Computed values

According to HSE06 on r2SCAN geometries, an O atom (bonded to 1 In, 1 Ga and 1 Zn; 3.07 Å from the defect) at an O vacancy holding one H (charge -1; as H on metal; the missing O was bonded to 2 In and 2 Zn; nearest metals In at 1.5 Å, In at 2.1 Å, Zn at 2.5 Å, Zn at 2.6 Å and Ga at 3.9 Å) in a-InGaZnO4 at a low density of 5.24 g/cm³ (remark: such values missed their lab check; a learned potential made the glass; metals trap two of the electrons, and in HSE06 such forms are almost never as stable as charge +1) has a ¹⁷O NMR quadrupolar coupling parameter C_Q of 5.55 MHz.